DFT results

Formula & Space group & Method & Remark & Energy relative to the composition-weighted average of MgCdSnS$_3$ and MgCdSnSe$_3$ in their P3m1 forms [meV per atom] \\
\hline
Mg2Cd2Sn2Se5S & Cm & mBEEF & doubtful: it includes the strain energy of another functional's geometry & 1.666 \\